First-principles data

## I in place of one Rh atom in the top plane of the Rh(110) surface, I relaxes off the site
BEEF-vdW on rescaled rev-vdW-DF2 geometries results
remark: the same calculation in rev-vdW-DF2 missed its lab check on pure metals; metastable, as the impurity lies lower away from the site
reaction energy for substituting I for Rh, consuming HI(g) and yielding ½ H$_2$(g) and Rh(s): -1.44 eV
segregation energy E$_{seg}$ with respect to the same type of site at a depth of 5.2 Å (negative if this site is favoured): -3.64 eV

## substitutional In impurity at a lattice site 4.6 Å beneath the (100) surface of W
r2SCAN+rVV10 on rescaled rev-vdW-DF2 geometries results
remark: the same calculation in rev-vdW-DF2 missed its lab check on pure metals
substitution energy of In for W (In referenced to gas-phase InH$_3$ minus 3/2 H$_2$, W to solid W): 0.14 eV

## S in place of one Ni atom 4.0 Å below the Ni/Si-terminated NiSi(111) surface, axes b < a < c
BEEF-vdW on rescaled rev-vdW-DF2 geometries results
remark: the same calculation in rev-vdW-DF2 missed its lab check on pure metals
substitutional defect formation energy E$_f$ (μ_S from gas-phase H$_2$S minus H$_2$, μ_Ni from the ferromagnetic elemental solid): 3.10 eV

## I in place of one Co atom 3.0 Å below the Co/Si-terminated CoSi(100) surface, I relaxes off the site
r2SCAN+rVV10 on rescaled rev-vdW-DF2 geometries results
remark: the same calculation in rev-vdW-DF2 missed its lab check on pure metals; the slab may have a lower magnetic state; the clean slab may be magnetic; metastable, as a structure with a displaced host atom lies over 1 eV lower
substitution energy with I referenced to HI(g) − ½ H$_2$(g) and Co to ferromagnetic bulk Co: 7.83 eV

## Mo(110) with one top-layer Mo atom replaced by Nb
r2SCAN+rVV10 on rescaled rev-vdW-DF2 geometries results
remark: the same calculation in rev-vdW-DF2 missed its lab check on pure metals
formation energy of substitutional Nb on the Mo site (referenced to the elemental solids): -0.61 eV
segregation energy E$_{seg}$ with respect to the same type of site at a depth of 4.4 Å (negative if this site is favoured): -0.17 eV

## Si_Sc in Al$_3$Sc(111) (Al/Sc-terminated, site depth 4.9 Å)
r2SCAN+rVV10 on rescaled rev-vdW-DF2 geometries results
remark: the same calculation in rev-vdW-DF2 missed its lab check on pure metals
formation energy of substitutional Si on the Sc site (referenced to the elemental solids): 3.49 eV

## O substituting for one Al atom at a depth of 1.1 Å in Al-terminated Al$_3$Ti(110), structural relaxation displaces oxygen from the site
r2SCAN+rVV10 on rescaled rev-vdW-DF2 geometries results
remark: the same calculation in rev-vdW-DF2 missed its lab check on pure metals; metastable, as a structure with a displaced host atom lies lower
substitution energy of O for Al (O referenced to gas-phase H$_2$O minus H$_2$, Al to solid Al): 0.38 eV
segregation energy E$_{seg}$ with respect to the same type of site at a depth of 4.0 Å (negative if this site is favoured): -0.56 eV

## Sb in place of one Si atom 3.0 Å below the Si-terminated NiSi2(111) surface
rev-vdW-DF2 results
remark: this method missed its lab check on pure metals
substitution energy of Sb for Si (Sb referenced to gas-phase SbH$_3$ minus 3/2 H$_2$, Si to solid Si): 0.27 eV
segregation energy E$_{seg}$ with respect to the same type of site at a depth of 4.6 Å (negative if this site is favoured): -0.02 eV

## As_Ru in RuAl(110) (Al/Ru-terminated, site depth 4.2 Å)
RPBE on rescaled rev-vdW-DF2 geometries results
remark: the same calculation in rev-vdW-DF2 missed its lab check on pure metals
substitution energy of As for Ru (As referenced to gas-phase AsH$_3$ minus 3/2 H$_2$, Ru to solid Ru): 0.95 eV

## Ge in place of one N atom 0.8 Å below the N-terminated ε-TaN(10-11) surface, structural relaxation displaces germanium from the site
rev-vdW-DF2 results
remark: this method missed its lab check on pure metals
substitution energy (Ge taken from solid Ge, N returned to gaseous NH3 minus 3/2 H2): 1.50 eV
segregation energy E$_{seg}$ with respect to the same type of site at a depth of 4.8 Å (negative if this site is favoured): -4.92 eV

## C substituting for one Si atom at a depth of 1.9 Å in Si-terminated NbSi$_2$(10$\bar{1}$2), structural relaxation displaces carbon from the site
RPBE on rescaled rev-vdW-DF2 geometries results
remark: the same calculation in rev-vdW-DF2 missed its lab check on pure metals
substitution energy E$_{subst}$ with CH$_4$ gas minus 2 H$_2$ as the C source and solid Si as the Si sink: 3.52 eV
segregation energy E$_{seg}$ with respect to the same type of site at a depth of 4.1 Å (negative if this site is favoured): -1.11 eV

## substitutional Ga impurity at a lattice site 0.7 Å beneath the (10$\bar{1}$0) surface of Ru
r2SCAN+rVV10 on rescaled rev-vdW-DF2 geometries results
remark: the same calculation in rev-vdW-DF2 missed its lab check on pure metals
substitution energy of Ga for Ru (Ga referenced to gas-phase GaH$_3$ minus 3/2 H$_2$, Ru to solid Ru): -2.88 eV
segregation energy E$_{seg}$ with respect to the same type of site at a depth of 4.6 Å (negative if this site is favoured): -1.24 eV

## Si_Ta in TaSi$_2$(10$\bar{1}$2) (Si termination, depth 3.3 Å)
r2SCAN+rVV10 on rescaled rev-vdW-DF2 geometries results
remark: the same calculation in rev-vdW-DF2 missed its lab check on pure metals; metastable, as a structure with a displaced host atom lies lower
formation energy of substitutional Si on the Ta site (referenced to the elemental solids): 3.86 eV
segregation energy E$_{seg}$ with respect to the same type of site at a depth of 4.2 Å (negative if this site is favoured): -0.52 eV

## Ti in place of one Cu atom 2.1 Å below the Cu(111) surface
RPBE on rescaled rev-vdW-DF2 geometries results
remark: the same calculation in rev-vdW-DF2 missed its lab check on pure metals
formation energy of substitutional Ti on the Cu site (referenced to the elemental solids): 0.21 eV
segregation energy E$_{seg}$ with respect to the same type of site at a depth of 4.1 Å (negative if this site is favoured): 0.04 eV

## F in place of one Ti atom 4.2 Å below the Si-terminated C49-TiSi2(021) surface, axes a < c < b, F relaxes off the site
RPBE on rescaled rev-vdW-DF2 geometries results
remark: the same calculation in rev-vdW-DF2 missed its lab check on pure metals; the real surface would probably be partly covered by its own adatoms
reaction energy for substituting F for Ti, consuming HF(g) and yielding ½ H$_2$(g) and Ti(s): 4.83 eV
segregation energy E$_{seg}$ with respect to the same type of site at a depth of 4.5 Å (negative if this site is favoured): 0.50 eV

## Ru substituted at the Cu position in non-crystalline Cu$_{50}$Ta$_{50}$, sample mean, one value per site
r²SCAN results
remark: not checked against measurements; a learned potential made the glass; only 2 sites gave a value
E$_{sub}$ (vs. bulk Ru and bulk Cu): -0.73 eV

## Sb substituting for one Al atom in the top layer of Al/Ir-terminated IrAl(110)
BEEF-vdW on rescaled rev-vdW-DF2 geometries results
remark: the same calculation in rev-vdW-DF2 missed its lab check on pure metals
substitution energy of Sb for Al (Sb referenced to gas-phase SbH$_3$ minus 3/2 H$_2$, Al to solid Al): -1.11 eV
segregation energy E$_{seg}$ with respect to the same type of site at a depth of 4.4 Å (negative if this site is favoured): -3.50 eV

## Mo in place of one W atom 3.1 Å below the Si-terminated tetragonal WSi2(112) surface
rev-vdW-DF2 results
remark: this method missed its lab check on pure metals
formation energy of substitutional Mo on the W site (referenced to the elemental solids): -0.48 eV
segregation energy E$_{seg}$ with respect to the same type of site at a depth of 5.1 Å (negative if this site is favoured): -0.01 eV

## W in place of one Si atom 4.5 Å below the Si-terminated IrSi(011) surface, axes b < a < c
rev-vdW-DF2 results
remark: this method missed its lab check on pure metals; a whole plane shifted sideways, so it may depend on the slab's size
formation energy of substitutional W on the Si site (referenced to the elemental solids): 2.10 eV

## Pd(100) with one top-layer Pd atom replaced by Sn
r2SCAN+rVV10 on rescaled rev-vdW-DF2 geometries results
remark: the same calculation in rev-vdW-DF2 missed its lab check on pure metals
substitution energy referenced to solid α-Sn and solid Pd: -2.66 eV
segregation energy E$_{seg}$ with respect to the same type of site at a depth of 3.9 Å (negative if this site is favoured): -0.28 eV

## Cu-substituted tetragonal MoSi$_2$(112) (Si-terminated, one Si → Cu, site depth 2.5 Å)
rev-vdW-DF2 results
remark: this method missed its lab check on pure metals
formation energy of substitutional Cu on the Si site (referenced to the elemental solids): 1.36 eV
segregation energy E$_{seg}$ with respect to the same type of site at a depth of 4.4 Å (negative if this site is favoured): -0.33 eV

## Ti in place of one Ta atom 1.3 Å below the Al-terminated Al3Ta(110) surface
rev-vdW-DF2 results
remark: this method missed its lab check on pure metals
formation energy of substitutional Ti on the Ta site (referenced to the elemental solids): -0.44 eV
segregation energy E$_{seg}$ with respect to the same type of site at a depth of 4.0 Å (negative if this site is favoured): -0.10 eV

## stepped Ir(211) with one Ir atom at a depth of 2.2 Å replaced by Mo
r2SCAN+rVV10 on rescaled rev-vdW-DF2 geometries results
remark: the same calculation in rev-vdW-DF2 missed its lab check on pure metals
formation energy of substitutional Mo on the Ir site (referenced to the elemental solids): -1.46 eV
segregation energy E$_{seg}$ with respect to the same type of site at a depth of 4.6 Å (negative if this site is favoured): -0.32 eV

## one Ag atom filling a single Mo vacancy 2.4 Å beneath the Si-terminated (110) facet of Mo$_3$Si
r2SCAN+rVV10 on rescaled rev-vdW-DF2 geometries results
remark: the same calculation in rev-vdW-DF2 missed its lab check on pure metals
formation energy of substitutional Ag on the Mo site (referenced to the elemental solids): 2.63 eV
segregation energy E$_{seg}$ with respect to the same type of site at a depth of 4.1 Å (negative if this site is favoured): -0.34 eV